amorphous SiO₂ with 4.1 OH per 100 Å² of surface, tricarbonyl(trimethylenemethane)ruthenium adsorbed on a full inhibitor layer of butyl(dimethylamino)dimethylsilane (bound by SiMe2(nBu)(NMe2) + H* → SiC6H15* + C2H7N; 2.1 per nm²), supercell area 1.45 nm², p_gas = 10 Pa | transition-state theory on ωB97M-V//r2SCAN+rVV10 (remark: not checked against measurements; one patch of a glass that a learned potential made; the slab has a lower form; with estimated vibrations) | log10 θeq of the intact molecule at 250 °C, neglecting reactions -9.9
isolated Cu adatom on W(110) with 25% Al in the top layer | transition-state theory on PBEsol with r2SCAN+rVV10's prefactor (remark: not checked against measurements; the added element's arrangement is assumed) | hopping rate per path in the easiest direction at 25 °C 1500 s⁻¹ | hopping rate per path in the easiest direction at 100 °C 96000 s⁻¹ | hopping rate per path in the easiest direction at 250 °C 1.1e+07 s⁻¹ | hopping rate per path in the easiest direction at 400 °C 1.5e+08 s⁻¹